DFT results

1. ScAlN$_2$(100) (Pmc2$_1$) [wurtzite (11-20)]/MgAl$_2$O$_4$(111) (Fd$\bar{3}$m) junction: r²SCAN+rVV10 work of separation (WoS) 2.91 J m-2, shortest distance across the interface 1.75 Å, interface dipole 2.84 eV
2. Fd-3m TiW(110) [bcc (110)] on P42/mnm MgF2(110): r²SCAN+rVV10 shortest distance across the interface 2.05 Å, interface dipole 0.389 eV
3. TaGe$_2$(0001) (P6$_2$22)/Ta$_3$AlC$_2$(0001) (P6$_3$/mmc) junction: r²SCAN+rVV10 work of separation (WoS) 4.67 J m-2, shortest distance across the interface 2.59 Å, contact potential difference Φ(TaGe$_2$) − Φ(Ta$_3$AlC$_2$) -0.772 eV
4. Immm V3B4(001) on P42/mnm NiF2(100): r²SCAN+rVV10 with HSE06 band edges (remark: this method failed a lab check: a barrier's change between two metals on one substrate) barrier height Φ$_{Bn}$ 2.12 eV, barrier height Φ$_{Bp}$ 3.87 eV
5. CuS(0001) (P6$_3$/mmc)/TiO$_2$(101) (I4$_1$/amd) junction: r²SCAN+rVV10 shortest distance across the interface 2.09 Å
6. LaSi/GaSb(110) interface: r²SCAN interfacial energy -0.893 J m-2
7. YPO$_4$(100) (I4$_1$/amd)/TlInTe$_2$(110) (I4/mcm): r²SCAN+rVV10 with HSE06 band edges E$_v$(YPO$_4$) - E$_v$(TlInTe$_2$) -4.10 eV, E$_c$(YPO$_4$) - E$_c$(TlInTe$_2$) 2.85 eV
8. junction between Zn$_{0.4375}$Mg$_{0.5625}$S$_{0.625}$Te$_{0.375}$ and Hg$_{0.5625}$Zn$_{0.4375}$S, (001) orientation, at the in-plane lattice constant of MgS: HSE06 + spin-orbit coupling E$_c$(Hg$_{0.5625}$Zn$_{0.4375}$S) - E$_c$(Zn$_{0.4375}$Mg$_{0.5625}$S$_{0.625}$Te$_{0.375}$) -1.55 eV, E$_v$(Zn$_{0.4375}$Mg$_{0.5625}$S$_{0.625}$Te$_{0.375}$) - E$_v$(Hg$_{0.5625}$Zn$_{0.4375}$S) 0.655 eV, theoretical energy gap of Zn$_{0.4375}$Mg$_{0.5625}$S$_{0.625}$Te$_{0.375}$ 2.30 eV, theoretical energy gap of Hg$_{0.5625}$Zn$_{0.4375}$S 1.40 eV
9. Fe$_3$Pd$_4$ (space group C2/m, monoclinic): r²SCAN largest atomic magnetic moment 3.29 μB, volume magnetization μ$_{0M}$ 1.26 T, abs((N_↑ − N_↓)/(N_↑ + N_↓)) at E$_F$ 55 %, min(E$_{non}$-FM) − E$_{FM}$ 20 meV per magnetic atom
10. LiTl(110) (Pm$\bar{3}$m)/VN(100) (Fm$\bar{3}$m) junction: r²SCAN+rVV10 work of separation (WoS) 1.13 J m-2, shortest distance across the interface 2.04 Å, contact potential difference Φ(LiTl) − Φ(VN) -0.120 eV
11. P4mm PbTiO3(100) on P63/m Sr3GaN3(10-11): r²SCAN+rVV10 with HSE06 band edges E$_v$(PbTiO$_3$) - E$_v$(Sr$_3$GaN$_3$) -0.825 eV, E$_c$(PbTiO$_3$) - E$_c$(Sr$_3$GaN$_3$) 0.612 eV
12. P63/mmc LiNbO2(0001) on P41212 SiO2(101): r²SCAN+rVV10 shortest distance across the interface 1.85 Å, interface dipole -6.17 eV
13. In(110) (I4/mmm)/HfSiS(001) (P4/nmm) junction, lattice match 2: r²SCAN+rVV10 work of separation (WoS) 0.448 J m-2, shortest distance across the interface 2.95 Å, contact potential difference Φ(In) − Φ(HfSiS) -0.698 eV
14. K(111) (Im$\bar{3}$m)/ZnS(10$\bar{1}$0) (P6$_3$mc) [4H polytype] junction, lattice match 3: r²SCAN+rVV10 shortest distance across the interface 2.98 Å, interface dipole -2.51 eV
15. P4/nmm ThOTe(001) on P63/mmc Li3P(10-11): r²SCAN+rVV10 with HSE06 band edges E$_v$(ThOTe) - E$_v$(Li$_3$P) -0.542 eV, E$_c$(ThOTe) - E$_c$(Li$_3$P) -1.29 eV
16. amorphous La2Sn2O7 on GaN: r²SCAN (remark: a learned potential made the glass) density of the dielectric 6.25 g/cc, insulator ε$_∞$ 4.01
17. Al0.3125Ga0.6875As/AlAs0.9375P0.0625 on AlAs0.9375P0.0625(001): HSE06 + spin-orbit coupling E$_c$(AlAs$_{0.9375}$P$_{0.0625}$) - E$_c$(Al$_{0.3125}$Ga$_{0.6875}$As) -0.164 eV, E$_v$(Al$_{0.3125}$Ga$_{0.6875}$As) - E$_v$(AlAs$_{0.9375}$P$_{0.0625}$) 0.437 eV, theoretical energy gap of Al$_{0.3125}$Ga$_{0.6875}$As 1.72 eV, theoretical energy gap of AlAs$_{0.9375}$P$_{0.0625}$ 1.99 eV
18. CoPt(100) (P4/mmm)/Y$_3$GaO$_6$(110) (Cmc2$_1$) junction: r²SCAN+rVV10 shortest distance across the interface 2.09 Å, interface dipole 1.35 eV
19. Au(100) (Fm$\bar{3}$m)/AgScO$_2$(01$\bar{1}$2) (R$\bar{3}$m) stack: r²SCAN+rVV10 with HSE06 band edges (remark: this method failed a lab check: a barrier's change between two metals on one substrate) barrier height Φ$_{Bn}$ 1.95 eV, barrier height Φ$_{Bp}$ 1.57 eV
20. junction between Mg$_{0.25}$Zn$_{0.75}$O and ZnO, (10$\bar{1}$0) orientation, at the in-plane lattice constant of In$_{0.3125}$Al$_{0.6875}$N: HSE06 + spin-orbit coupling (remark: this method failed a lab check: barrier for holes) E$_v$(Mg$_{0.25}$Zn$_{0.75}$O) - E$_v$(ZnO) -0.236 eV
21. Al(110) (Fm$\bar{3}$m)/IrO$_2$(100) (P4$_2$/mnm) junction, lattice match 2: r²SCAN+rVV10 work of separation (WoS) 4.46 J m-2, shortest distance across the interface 1.75 Å, contact potential difference Φ(Al) − Φ(IrO$_2$) -2.20 eV
22. PbZrO$_3$(100) (Pbam)/YScO$_3$(001) (Pnma): r²SCAN+rVV10 with HSE06 band edges E$_v$(PbZrO$_3$) - E$_v$(YScO$_3$) 0.869 eV, E$_c$(PbZrO$_3$) - E$_c$(YScO$_3$) -1.90 eV
23. ScW on amorphous Al$_2$O$_3$: r²SCAN (remark: a learned potential made the glass; this method failed a lab check: effective work function on HfO₂) eWF 3.41 eV
24. ThNi$_2$(10$\bar{1}$1) (P6/mmm)/MnAs(10$\bar{1}$0) (P6$_3$/mmc) junction: r²SCAN+rVV10 work of separation (WoS) 2.30 J m-2, shortest distance across the interface 2.32 Å, contact potential difference Φ(ThNi$_2$) − Φ(MnAs) -1.79 eV
25. junction between LaIn$_{0.5}$Y$_{0.5}$O$_3$ and Ba$_{0.5}$Pb$_{0.5}$ZrO$_3$, (001) orientation, at the in-plane lattice constant of LaSc$_{0.75}$Lu$_{0.25}$O$_3$: a dielectric-dependent hybrid + spin-orbit coupling (remark: this method failed a lab check: barrier for electrons) E$_c$(Ba$_{0.5}$Pb$_{0.5}$ZrO$_3$) - E$_c$(LaIn$_{0.5}$Y$_{0.5}$O$_3$) -1.62 eV
26. MoP(10$\bar{1}$0) (P$\bar{6}$m2)/Ca$_3$SiO(001) (Pnma) junction: r²SCAN+rVV10 (remark: this method failed a lab check: work of separation) work of separation (WoS) 1.56 J m-2
27. PtTeS/PtSe$_2$ heterobilayer: r²SCAN+rVV10 with HSE06 band edges E$_c$(PtTeS) - E$_c$(PtSe$_2$) -0.960 eV
28. Cu$_2$SnS$_3$(010) (Cc)/GdGaO$_3$(100) (Pnma) junction: r²SCAN+rVV10 work of separation (WoS) 1.24 J m-2, shortest distance across the interface 2.09 Å, interface dipole 1.26 eV
29. Al(111) on an AlF$_3$(01$\bar{1}$2) substrate: r²SCAN+rVV10 with HSE06 band edges barrier height Φ$_{Bn}$ 2.44 eV
30. NbRh$_3$(110) (Pm$\bar{3}$m)/La$_2$O$_3$(110) (Ia$\bar{3}$) junction: r²SCAN+rVV10 shortest distance across the interface 1.92 Å, interface dipole 2.62 eV
31. Sn/InGaP$_2$(001) interface: r²SCAN interfacial energy 0.392 J m-2
32. LiO(11$\bar{2}$0) (P6$_3$/mmc)/TiO$_2$(100) (P4$_2$/mnm), lattice match 3: r²SCAN+rVV10 with HSE06 band edges E$_v$(LiO) - E$_v$(TiO$_2$) -0.155 eV, E$_c$(LiO) - E$_c$(TiO$_2$) 0.833 eV